crystal & symmetry & system & functional & vacuum work function [eV] \\
\hline
(110) Sr$_{2}$Ga surface & Pnma, No. 62 & - & r²SCAN+rVV10 & 2.56 \\
(410) Zr$_{2}$Pd$_{3}$P$_{3}$ surface & Pnma, No. 62 & - & DFT-r2SCAN & 4.55 \\
(001) ScNbSi surface & Pnma, No. 62 & - & DFT-r2SCAN & 3.61 \\
(105) Fe$_{5}$Co$_{4}$ surface & I4/mmm, No. 139 & - & DFT-r2SCAN & 4.34 \\
(110) LaYAl$_{4}$ surface & F$\bar{4}$3m, No. 216 & - & DFT-r2SCAN & 3.79 \\
(112) Pd$_{4}$Cu$_{3}$Al$_{2}$ surface & I4/mmm, No. 139 & - & DFT-r2SCAN & 4.70 \\
(0001) HoRh$_{3}$Si$_{7}$ surface & R$\bar{3}$c, No. 167 & - & r²SCAN+rVV10 & 4.38 \\
(110) Heusler Co$_{2}$MnGa surface & - & - & DFT-r2SCAN & 4.71 \\
(10$\bar{1}$0) Cr$_{2}$AlC MAX phase surface & - & NSP calculation & DFT-PBEsol & 4.44 \\
(411) Ru$_{4}$Rh$_{5}$ surface & I4/mmm, No. 139 & - & DFT-r2SCAN & 4.80 \\
(021) LaGeBi surface & Cmcm, No. 63 & - & r²SCAN+rVV10 & 4.27 \\
(210) Pd$_{2}$Te surface & Pnma, No. 62 & - & DFT-r2SCAN & 4.72 \\